Computed values

[r2SCAN+rVV10 on rescaled PBEsol geometries] Pt in Fm-3m, step along [010] on the (100) surface, unreconstructed, one layer high (remark: this method missed its lab check): isolated-ledge energy per unit length extrapolated from vicinal surfaces with 5.9–13.7 Å wide terraces = 51.4 meV/Å